Simulation summary

GaAs, Zr_Ga defect, charge 0, spin 1/2, about D2 symmetry, nucleus: As with 3 Ga at 2.44 to 2.45 Å and 1 Zr at 2.61 Å, 2.61 Å from the atom with the most spin, mean of 4 alike by PBEsol on HSE06 geometries -> ⁷⁵As nuclear quadrupole coupling constant -103 MHz, atomic spin population (Voronoi partitioning) 0.023 electrons